Simulation summary

Crystal & Space group & System & Functional & Result \\
\hline
diamond cubic Si & Fd-3m & In on Si's site next to interstitial H, charge 0, C1 but nearly Cs symmetry & RPBE at r²SCAN's lattice & length of the H–Si bond at the defect center in a supercell of 64 lattice sites with single-k-point sampling 1.502 Å \\
4H-SiC & - & P–H complex (P_C–H_i), 4H host, defect with charge 0 and Cs point-group symmetry & PBEsol at r²SCAN's lattice & smallest bond length r(H–Si) at the defect centre 1.565 Å \\